Simulation summary

* AlNiPdHf in P-6m2: r²SCAN average volume per atom 15.5 Å3/atom
* C8H12P4 in P-1: HSE06+D3(BJ) (remark: doubtful) orientationally averaged effective hole mass (harmonic average) 1.234 m₀
* Zr2C in P-3m1: LDA electronic density of states near the Fermi level (within about 0.2 eV) 0.737 states/eV per atom, average v_F 2.865 10⁵ m/s
* Ir4HgTl3 in P4/mmm: vdW-DF-cx average volume per atom 17.5 Å3/atom
* Hf2SrBaO6 in Fm-3m: HSE06 computed VBM–CBM gap 5.27 eV
* Cu2Cd2PAs in P-6m2, on the lattice of Ca2Cu2PAs: r²SCAN average nearest-neighbor distance ⟨d_NN⟩ 2.591 Å, mean distance d_avg of the 12 nearest atoms from the Cd site 3.084 Å
* SrZnO2 in R-3m: AM05 orientationally averaged effective hole mass (harmonic average) 1.361 m₀
* Ni7Co in P-6m2: r²SCAN net magnetic moment μ 0.88 Bohr magnetons per atom
* C3H3BrN2O3 in P2_1/m: rVV10 average volume per atom 11.7 Å3/atom
* Pt5Yb in P6/mmm, +2.4% uniaxial strain along [0001], other dimensions held: MACE-MPA-0 (machine-learned potential) elastic strain energy 10.62 meV per atom, axial stress under uniaxial loading (tensile positive) 7.401 GPa
* MnTe2 in Cmce, -0.8% biaxial strain in the (001) plane: LDA computed VBM–CBM gap 0.00 eV
* AgCo3Ru in R3m, at 2 GPa: r²SCAN net magnetic moment μ 1.34 Bohr magnetons per atom